When Ba4Zn2AsPBi2 (#8) is calculated with PET-OMat-S (machine-learned potential), the ΔE_f is -0.79 eV atom⁻¹.